Computed values

Crystal  Symmetry  Functional  Calculated E_g^dir [eV]
PbSi5N8  No. 166  PBEsol  1.049